Simulation summary

vdW-DF2 predicts that BaPdGe3 (Fmm2) has a density of states within about 0.4 eV of the Fermi level of 0.427 states/eV per atom.
r2SCAN predicts that Au₇PdCu (P312, no. 149) has a density of states within about 0.4 eV of the Fermi level of 0.294 states/eV per atom, a highest zone-centre vibration of the computed cell of 169.3 cm⁻¹ and an energy of mixing from Pd2Au7 and Cu2Au7 in the P-31m structure of -6.259 meV/atom.
r2SCAN predicts that FeC₂ (Immm, no. 71) has a density of states within about 0.4 eV of the Fermi level of 0.159 states/eV per atom and a highest zone-centre vibration of the computed cell of 1434 cm⁻¹.
LDA gives SnGe5P6 (Cm) (at 3 GPa) a density of states within about 0.4 eV of the Fermi level of 0.101 states/eV per atom.
PBEsol gives V₃HfO₈ (Immm, no. 71) a density of states within about 0.4 eV of the Fermi level of 0.463 states/eV per atom, a spin polarisation near the Fermi level of 87.70 %, a shear modulus (Hill average) of 108.6 GPa, a Young's modulus (Hill average) of 282.6 GPa, a highest zone-centre vibration of the computed cell of 749.4 cm⁻¹ and a largest spin moment on one atom of 0.888 μB.
SCAN predicts that CuAu-I-type MnPt (+1.5% (110) biaxial strain) has a density of states within about 0.4 eV of the Fermi level of 0.351 states/eV per atom and a largest spin moment on one atom of 4.042 μB. When unstrained MnPt (P4/mmm) is measured, the ordered moment is 4.3 μB (for Mn, neutron diffraction).
r2SCAN gives RhNiMg2 (P4/mmm) a density of states within about 0.4 eV of the Fermi level of 0.443 states/eV per atom.
HSEsol gives Zn₂Pt₂IrNiTa₂ (C222, no. 21) a density of states within about 0.4 eV of the Fermi level of 0.382 states/eV per atom and an energy of mixing from TaIrPtZn and TaNiPtZn in the I-4m2 structure of 12.56 meV/atom.
HSE06 predicts that CrHfAs2 (P-3m1) (+2% biaxial strain in the (0001) plane) has a density of states within about 0.4 eV of the Fermi level of 0.362 states/eV per atom, a largest spin moment on one atom of 3.438 μB, an energy relative to the unstrained cell of 8.555 meV/atom and a mean in-plane stress, positive in tension of 3.634 GPa.
PBEsol predicts that Al₅Cu (I4/mcm, no. 140) has a density of states within about 0.4 eV of the Fermi level of 0.345 states/eV per atom, a shear modulus (Hill average) of 39.13 GPa, a Young's modulus (Hill average) of 102.3 GPa, an elastic constant C11 of 139.3 GPa, an elastic constant C12 of 52.16 GPa and an elastic constant C13 of 63.10 GPa.
OFR2 gives Bi₂FeBa₃O₉ (P3̄m1, no. 164) a density of states within about 0.4 eV of the Fermi level of 0.129 states/eV per atom, a spin polarisation near the Fermi level of 20.22 % and a largest spin moment on one atom of 3.595 μB.
N12 gives Ti6Fe4ZnIn (I4/mmm) a density of states within about 0.4 eV of the Fermi level of 0.772 states/eV per atom and an energy of mixing from Ti3Fe2Zn and Ti3Fe2In in the P4/mmm structure of 10.21 meV/atom.
LDA+SOC predicts that Ti₃C₂Ga MAX phase has a density of states within about 0.4 eV of the Fermi level of 0.311 states/eV per atom.
OFR2 gives Al₆NiCo₃Ti₂ (I4mm, no. 107) (at 3 gigapascals) a density of states within about 0.4 eV of the Fermi level of 0.598 states/eV per atom.
LDA gives PdNi₂Se₄ (Cmmm, no. 65) a density of states within about 0.4 eV of the Fermi level of 0.713 states/eV per atom.
r2SCAN predicts that Zr3PdPt2Zn3In3 (Imm2) has a density of states within about 0.4 eV of the Fermi level of 0.351 states/eV per atom.